DFT results

At the LAK on r²SCAN geometries level, an In atom (bonded to 5 O; 3.21 Å from the defect) at an O vacancy holding one H (charge -1; as H on metal; the missing O was bonded to 2 In and 1 Ga; nearest metals Ga at 1.9 Å, In at 2.1 Å, In at 2.3 Å, In at 3.2 Å and Ga at 3.3 Å) in amorphous In-Ga mixed oxide with a molar In-to-Ga ratio of 2:1 (remark: such values missed their lab check, which had only other elements; a learned potential made the glass; metals trap two of the electrons, and in HSE06 such forms are almost never as stable as charge +1) shows a C_Q (e²qQ/h) of ¹¹⁵In of -165 MHz. At the LAK on r²SCAN geometries level, an In atom (bonded to 6 O; 3.92 Å from the defect) (the lower in coupling of 2 such) at interstitial H (charge -1; as H on metal; nearest metals Zn at 1.7 Å, In at 1.9 Å, In at 2.2 Å, In at 2.8 Å and In at 3.2 Å) in amorphous phase of In-Ga-Zn-O with 3:1:2 cation stoichiometry (remark: such values missed their lab check, which had only other elements; a learned potential made the glass; usually not the lowest form at this charge) shows a C_Q (e²qQ/h) of ¹¹⁵In of -293 MHz. According to LAK on r²SCAN geometries, an In atom (bonded to 6 O at 2.15 to 2.24 Å) in amorphous phase of In-Ga-Zn-O with 4:1:1 cation stoichiometry (defect-free, quenched sample 6) (remark: such values missed their lab check, which had only other elements; a learned potential made the glass) has a C_Q (e²qQ/h) of ¹¹⁵In of 71 MHz. At the LAK on r²SCAN geometries level, an In atom (bonded to 5 O at 2.05 to 2.18 Å) in amorphous In-Zn mixed oxide with a molar In-to-Zn ratio of 2:1 (defect-free, quenched sample 4) (remark: such values missed their lab check, which had only other elements; a learned potential made the glass) shows a C_Q (e²qQ/h) of ¹¹⁵In of -137 MHz. At the LAK on r²SCAN geometries level, an In atom (bonded to 5 O; to 6 O without the defect; 2.95 Å from the defect) at interstitial H (charge -1; as a hydroxyl; nearest metals Zn at 2.5 Å, Zn at 2.6 Å, Ga at 2.7 Å, In at 2.9 Å and Zn at 3.0 Å) in amorphous phase of In-Ga-Zn-O with 1:1:2 cation stoichiometry (remark: such values missed their lab check, which had only other elements; a learned potential made the glass; metals trap two of the electrons, and in HSE06 such forms are almost never as stable as charge +1; includes a lasting rearrangement of the glass) shows a C_Q (e²qQ/h) of ¹¹⁵In of -237 MHz. According to LAK on r²SCAN geometries, an In atom (bonded to 5 O; to 6 O without the defect; 3.80 Å from the defect) at interstitial H (charge -1; as a hydroxyl; nearest metals In at 2.4 Å, Ga at 2.5 Å, In at 2.8 Å, In at 2.8 Å and In at 3.2 Å) in amorphous phase of In-Ga-Zn-O with 2:1:1 cation stoichiometry (remark: such values missed their lab check, which had only other elements; a learned potential made the glass; it may ionize in a larger cell; metals trap two of the electrons, and in HSE06 such forms are almost never as stable as charge +1; includes a lasting rearrangement of the glass) has a C_Q (e²qQ/h) of ¹¹⁵In of 233 MHz. According to HSE06 on r²SCAN geometries, an In atom (bonded to 6 O; 3.65 Å from the defect) at an O vacancy holding one H (charge +1; as H on metal; the missing O was bonded to 1 In, 1 Ga and 1 Zn; nearest metals Ga at 1.7 Å, In at 2.0 Å, Zn at 3.2 Å, Ga at 3.2 Å and In at 3.7 Å) in amorphous phase of In-Ga-Zn-O with 3:2:1 cation stoichiometry (remark: such values missed their lab check, which had only other elements; a learned potential made the glass; includes a lasting rearrangement of the glass) has a C_Q (e²qQ/h) of ¹¹⁵In of 156 MHz. At the HSE06 on r²SCAN geometries level, an In atom (bonded to 6 O; 3.31 Å from the defect) at interstitial H (charge -1; as H on metal; nearest metals Zn at 1.7 Å, Zn at 1.9 Å, Zn at 2.5 Å, Zn at 2.8 Å and Zn at 3.1 Å) in amorphous phase of In-Ga-Zn-O with 2:1:3 cation stoichiometry (remark: such values missed their lab check, which had only other elements; a learned potential made the glass; usually not the lowest form at this charge; includes a lasting rearrangement of the glass) shows a C_Q (e²qQ/h) of ¹¹⁵In of -124 MHz. At the DFT-r2SCAN level, an In atom (with a share of the trapped electrons; neighbours O at 2.11, 2.12 and 2.12 Å; nearest metal In at 2.80 Å; 1.77 Å from the defect) at an O vacancy with one H 3.6 Å away (charge -1; as H on metal; the missing O was bonded to 2 In and 2 Zn; the metals nearest to the vacant site are In at 1.8 Å, In at 2.1 Å, Zn at 2.3 Å, Zn at 2.4 Å and In at 3.5 Å) in amorphous phase of In-Ga-Zn-O with 1:1:4 cation stoichiometry (remark: such values missed their lab check, which had only other elements; a learned potential made the glass; it may ionize in a larger cell; metals trap two of the electrons, and in HSE06 such forms are almost never as stable as charge +1; the sign means little, as η is near 1) shows a C_Q (e²qQ/h) of ¹¹⁵In of -189 MHz and a η (EFG) of 0.95. At the DFT-r2SCAN level, an In atom (bonded to 5 O; to 6 O without the defect; 2.53 Å from the defect) at an O vacancy (charge 0; the missing O was bonded to 1 In and 3 Zn; nearest metals Zn at 1.5 Å, Zn at 2.0 Å, Zn at 2.4 Å, In at 2.5 Å and Zn at 3.1 Å) in amorphous In-Zn mixed oxide with a molar In-to-Zn ratio of 1:5 (remark: such values missed their lab check, which had only other elements; a learned potential made the glass) shows a C_Q (e²qQ/h) of ¹¹⁵In of 235 MHz and a η (EFG) of 0.46. According to LAK on r²SCAN geometries, an In atom (bonded to 4 O; to 5 O without the defect; 3.34 Å from the defect) at an O vacancy (charge +2; the missing O was bonded to 2 In and 1 Zn; nearest metals In at 2.4 Å, Zn at 2.5 Å, In at 2.6 Å, In at 3.3 Å and In at 3.6 Å) in amorphous phase of In-Ga-Zn-O with 10:1:1 cation stoichiometry (remark: such values missed their lab check, which had only other elements; a learned potential made the glass; the structure isn't a minimum in HSE06; includes a lasting rearrangement of the glass) has a C_Q (e²qQ/h) of ¹¹⁵In of 200 MHz. At the LAK on r²SCAN geometries level, an In atom (bonded to 6 O at 2.06 to 2.64 Å) in amorphous form of In₂O₃ (defect-free, quenched sample 5) (remark: such values missed their lab check, which had only other elements; a learned potential made the glass) shows a C_Q (e²qQ/h) of ¹¹⁵In of -346 MHz. At the LAK on r²SCAN geometries level, an In atom (bonded to 5 O at 2.05 to 2.25 Å) in amorphous phase of In-Ga-Zn-O with 2:3:1 cation stoichiometry (defect-free, quenched sample 5) (remark: such values missed their lab check, which had only other elements; a learned potential made the glass; the sign means little, as η is near 1) shows a C_Q (e²qQ/h) of ¹¹⁵In of 179 MHz. According to LAK on r²SCAN geometries, an In atom (bonded to 5 O at 2.08 to 2.22 Å) in amorphous phase of In-Ga-Zn-O with 5:1:3 cation stoichiometry (defect-free, quenched sample 6) (remark: such values missed their lab check, which had only other elements; a learned potential made the glass) has a C_Q (e²qQ/h) of ¹¹⁵In of 104 MHz. According to LAK on r²SCAN geometries, an In atom (bonded to 5 O; 3.44 Å from the defect) at interstitial H (charge -1; as H on metal; nearest metals Zn at 1.7 Å, In at 2.0 Å, Zn at 2.5 Å, Zn at 3.2 Å and In at 3.3 Å) in amorphous In-Zn mixed oxide with a molar In-to-Zn ratio of 5:1 (remark: such values missed their lab check, which had only other elements; a learned potential made the glass; usually not the lowest form at this charge) has a C_Q (e²qQ/h) of ¹¹⁵In of 191 MHz. According to r²SCAN with semicore states, an In atom (bonded to 4 O at 2.01 to 2.15 Å) in amorphous In-Zn mixed oxide with a molar In-to-Zn ratio of 1:1 (defect-free, quenched sample 7) (remark: such values missed their lab check, which had only other elements; a learned potential made the glass) has a C_Q (e²qQ/h) of ¹¹⁵In of 304 MHz. According to DFT-r2SCAN, an In atom (bonded to 6 O; 3.63 Å from the defect) at an O vacancy holding one H (charge +1; as H on metal; the missing O was bonded to 3 Ga; nearest metals Ga at 1.8 Å, Ga at 1.8 Å, Ga at 3.3 Å, Ga at 3.4 Å and Ga at 3.4 Å) in amorphous In-Ga-Zn oxide (In:Ga:Zn = 1:3:2) (remark: such values missed their lab check, which had only other elements; a learned potential made the glass) has a C_Q (e²qQ/h) of ¹¹⁵In of -258 MHz and a η (EFG) of 0.28. According to DFT-r2SCAN, an In atom (bonded to 5 O; 3.94 Å from the defect) at an O vacancy with one H 2.1 Å away (charge -1; as H on metal; the missing O was bonded to 2 In, 1 Ga and 1 Zn; the metals nearest to the vacant site are In at 1.3 Å, In at 2.1 Å, Ga at 2.3 Å, Zn at 2.7 Å and Ga at 3.4 Å) in amorphous InGaZnO₄ generated with a cooling rate of 3 K/ps (remark: such values missed their lab check, which had only other elements; a learned potential made the glass; metals trap two of the electrons, and in HSE06 such forms are almost never as stable as charge +1) has a C_Q (e²qQ/h) of ¹¹⁵In of 168 MHz and a η (EFG) of 0.80. According to HSE06 on r²SCAN geometries, an In atom (with a share of the trapped electrons; neighbours O at 2.06, 2.13 and 2.15 Å; nearest metal In at 2.73 Å; 2.67 Å from the defect) at interstitial H (charge -1; as a hydroxyl; nearest metals Zn at 2.6 Å, In at 2.7 Å, Ga at 2.8 Å, Zn at 2.8 Å and In at 2.8 Å) in amorphous phase of In-Ga-Zn-O with 5:1:6 cation stoichiometry (remark: such values missed their lab check, which had only other elements; a learned potential made the glass; it may ionize in a larger cell; metals trap two of the electrons, and in HSE06 such forms are almost never as stable as charge +1; the sign means little, as η is near 1) has a C_Q (e²qQ/h) of ¹¹⁵In of 241 MHz and a η (EFG) of 0.96. At the LAK on r²SCAN geometries level, an In atom (bonded to 5 O; 3.81 Å from the defect) at an O vacancy with one H 4.2 Å away (charge -1; as H on metal; the missing O was bonded to 1 Ga and 3 Zn; the metals nearest to the vacant site are Zn at 1.4 Å, Zn at 1.4 Å, Zn at 1.6 Å, Zn at 3.4 Å and Zn at 3.4 Å) in amorphous phase of In-Ga-Zn-O with 1:3:6 cation stoichiometry (remark: such values missed their lab check, which had only other elements; a learned potential made the glass; metals trap two of the electrons, and in HSE06 such forms are almost never as stable as charge +1) shows a C_Q (e²qQ/h) of ¹¹⁵In of 214 MHz. According to DFT-r2SCAN, an In atom (bonded to 6 O; 2.49 Å from the defect) at interstitial H (charge -1; as a hydroxyl; nearest metals Zn at 2.3 Å, In at 2.4 Å, In at 2.5 Å, In at 3.0 Å and In at 3.2 Å) in amorphous phase of In-Ga-Zn-O with 3:1:1 cation stoichiometry (remark: such values missed their lab check, which had only other elements; a learned potential made the glass; it may ionize in a larger cell; metals trap two of the electrons, and in HSE06 such forms are almost never as stable as charge +1) has a C_Q (e²qQ/h) of ¹¹⁵In of -169 MHz and a η (EFG) of 0.35. According to LAK on r²SCAN geometries, an In atom (bonded to 6 O; 2.72 Å from the defect) at an O vacancy (charge +2; the missing O was bonded to 3 In and 1 Ga; nearest metals In at 2.1 Å, Ga at 2.4 Å, In at 2.5 Å, In at 2.7 Å and Ga at 3.3 Å) in amorphous In-Ga mixed oxide with a molar In-to-Ga ratio of 3:1 (remark: such values missed their lab check, which had only other elements; a learned potential made the glass) has a C_Q (e²qQ/h) of ¹¹⁵In of -160 MHz. At the DFT-r2SCAN level, an In atom (bonded to 5 O; 2.91 Å from the defect) at an O vacancy holding one H (charge +1; as H on metal; the missing O was bonded to 2 In and 2 Ga; nearest metals Ga at 2.1 Å, In at 2.2 Å, Ga at 2.4 Å, In at 2.9 Å and In at 3.4 Å) in amorphous In-Ga mixed oxide with a molar In-to-Ga ratio of 1:1 (remark: such values missed their lab check, which had only other elements; a learned potential made the glass; the structure isn't a minimum in HSE06; the sign means little, as η is near 1) shows a C_Q (e²qQ/h) of ¹¹⁵In of -214 MHz and a η (EFG) of 0.99. According to LAK on r²SCAN geometries, an In atom (bonded to 6 O; to 5 O without the defect; 2.84 Å from the defect) at an O vacancy (charge +2; the missing O was bonded to 3 Ga; nearest metals Ga at 1.9 Å, Ga at 2.2 Å, Ga at 2.6 Å, In at 2.8 Å and Ga at 3.1 Å) in amorphous In-Ga mixed oxide with a molar In-to-Ga ratio of 1:2 (remark: such values missed their lab check, which had only other elements; a learned potential made the glass; includes a lasting rearrangement of the glass) has a C_Q (e²qQ/h) of ¹¹⁵In of 141 MHz.